Calculated properties

Within r2SCAN meta-GGA, oxygen vacancy with 2 incorporated hydrogen atoms near the interface of amorphous Al₂O₃ on amorphous InGaZnO₄ (at a depth of 2.5 Å in amorphous InGaZnO₄ from interface 2) (remark: one site in one model; shallow levels aren't counted; the passivant doesn't stay bonded at the defect; includes a wider rearrangement of the stack) is found to have a stable charge with the Fermi level at the VBM of amorphous InGaZnO4 of 4 e and a stable charge with the Fermi level at the CBM of amorphous InGaZnO4 of 2 e.
Within TASK, O-deficient site (V_O) with added H close to the a-SiO₂/a-InGaZnO₄ interface (at a depth of 2.2 Å in amorphous InGaZnO₄ from interface 1) (remark: one site in one model; shallow levels aren't counted; the passivant doesn't stay bonded at the defect; includes a wider rearrangement of the stack; its depth differs with its charge) is found to have a stable charge with the Fermi level at the VBM of amorphous InGaZnO4 of 3 e and a stable charge with the Fermi level at the CBM of amorphous InGaZnO4 of 1 e.
O-deficient site (V_O) with added H close to the a-HfO₂/a-InGaZnO₄ interface (at a depth of 0.0 Å in amorphous HfO₂ from interface 1) was studied in HISS (remark: one site in one model; shallow levels aren't counted; the passivant doesn't stay bonded at the defect; includes a wider rearrangement of the stack; its depth differs with its charge), where its stable charge with the Fermi level at the VBM of amorphous InGaZnO4 equals 3 e and its stable charge with the Fermi level at the CBM of amorphous InGaZnO4 equals 1 e.